1. CsAsH (#12): DFT (r2SCAN) electron effective mass m* 0.47 m_e
2. LaTlTe2 (#166): DFT (r2SCAN) harmonic mean of the directional hole effective masses 0.294 m_e, modulus of rigidity (Hill average) 17.20 GPa, Hill-averaged Young's modulus 43.48 GPa, elastic stiffness coefficient c11 54.36 GPa, elastic stiffness coefficient c12 16.26 GPa
3. Ge2SeTe (Pmn21), +2.4% biaxial strain in the (010) plane, other dimensions held: B1WC theoretical band gap 1.26 eV
4. Ba2Zn4Si3GeO14 (#6): MACE-MPA-0 (machine-learned potential) V/N 14.9 A^3/atom
5. CrFe2Pt (#119): DFT (PBEsol) (remark: doubtful) V/N 12.2 A^3/atom
6. LiYO2 (#129), using the LiBiO2 cell parameters: r²SCAN+D3(BJ) (remark: doubtful) harmonic mean of the directional hole effective masses 3.155 m_e
7. zircon-type gadolinium orthovanadate, (100) biaxial strain, ε = -1.5%: LDA+U+SOC maximum atom-resolved spin moment 6.810 Bohr magnetons, maximum magnitude of the site-projected orbital moment 0.013 Bohr magnetons
8. Mn2Fe3Pt2Co (#25): DFT (r2SCAN) (remark: doubtful: it relaxed to a cell whose proportions differ from the given one's by over 8%) V/N 13.5 A^3/atom
9. lithium antimony hexafluoride (#225): DFT (PBEsol) lowest zone-center optical phonon frequency (negative if imaginary) -49.83 cm-1
10. HfZrN2 (P-6m2): PBEsol+SOC density of electronic states g(E) within roughly 0.2 eV on either side of the Fermi level 0.270 states/eV per atom
11. Sr5Bi2OTe (#123), at 1.5 gigapascals: DFT (PBEsol) theoretical band gap 0.63 eV
12. Mn2Co3Si (#194): DFT (PBEsol) elastic stiffness coefficient c13 107.6 GPa, elastic stiffness coefficient c33 289.0 GPa, elastic stiffness coefficient c44 70.64 GPa, maximum atom-resolved spin moment 3.171 Bohr magnetons, ν_VRH 0.311, isotropic aggregate V_P 5.964 km/s
13. Ta3V2CN4 (#156): SG4 density of electronic states g(E) within roughly 0.2 eV on either side of the Fermi level 0.357 states/eV per atom
14. AlAuB4 (#191), at 3 gigapascals: DFT (PBEsol) V/N 9.2 A^3/atom
15. YMnFeGe2 (#119), (001) biaxial strain, ε = -0.75%: SevenNet-l3i5 (machine-learned potential) V/N 16.5 A^3/atom
16. C2H10N2O5 (P21212): RS-DDH theoretical band gap 7.53 eV
17. KBaP (F-43m): PET-MAD-S 1.6+D3(BJ) (machine-learned potential) formation energy per atom -0.91 eV/atom
18. C2H4O2SSe (Pc): r²SCAN+D3(BJ) electron effective mass m* 1.01 m_e
19. SnGa4S7 (#7): DFT (r2SCAN) formation energy per atom -0.78 eV/atom
20. Ge2TeSe6 (C2/m): OFR2 theoretical band gap 0.00 eV
21. TiRuNi3In3 (Amm2): DFT (LDA) theoretical band gap 0.00 eV
22. ScTaP2 (#123), using the ScZrP2 cell parameters: TPSS density of electronic states g(E) within roughly 0.2 eV on either side of the Fermi level 0.549 states/eV per atom, ⟨v_F⟩ 6.299 10⁵ m/s
23. Pb3Cd2S5 (#12): DFT (r2SCAN) theoretical minimum direct band gap 1.580 eV
24. Mg4SnS3Te2 (R3m): r²SCAN+rVV10 harmonic mean of the directional hole effective masses 0.459 m_e
25. bronze-phase titanium(IV) oxide, ε_[100] = +1%, uniaxial: CHGNet 0.3.0 (machine-learned potential) strain-induced change in total energy 0.594 meV per atom, longitudinal stress in uniaxial tension (+) or compression (−) 1.506 GPa
26. Cd3SbBr3 (#221), (111) biaxial strain, ε = -3.6%: DFT (LDA) reflectance R at λ = 589 nm 30.45 %, real part of the complex refractive index at 589 nm 2.912, extinction coefficient at 589 nm 1.202, real part of the complex refractive index at 193 nm 1.408, extinction coefficient at 193 nm 1.223
27. VMnFeGa (F-43m): DFT (r2SCAN) (remark: doubtful) formation energy per atom -0.21 eV/atom
28. ordered Hf0.5Ti2.5Ga2 (#83): DFT (PBEsol) V/N 16.3 A^3/atom
29. MgNbO3 (#63): DFT (PBEsol) formation energy per atom -2.60 eV/atom
30. rhombohedral perovskite BiAlO3, +2% (10-10) biaxial strain, out-of-plane dimension fixed: hybrid DFT (HSE06) theoretical band gap 4.25 eV
31. Fr4CaP2 (#166): r²SCAN+SOC formation energy per atom -0.34 eV/atom
32. CoAgAl2 (#225), at 10 gigapascals: SCAN density of electronic states g(E) within roughly 0.2 eV on either side of the Fermi level 0.535 states/eV per atom, ⟨v_F⟩ 5.487 10⁵ m/s